Formula; Case; Theory; Binding energy of the Cu 2p3/2 photoemission line (zero at the Fermi level, calibrated using one measured line) [eV]; Cu 2p3/2 binding energy shift relative to the substrate peak [eV]
bare Cu(111); "surface Cu atom (bonded to 9 Cu, and to O of the adsorbate; level with the adsorbate-free surface's top heavy atom; one of 3 alike) beside intact adsorbed OCH3, coverage 1.14 per nm²"; RPBE ΔSCF on r2SCAN+rVV10 geometries; 932.40; -0.41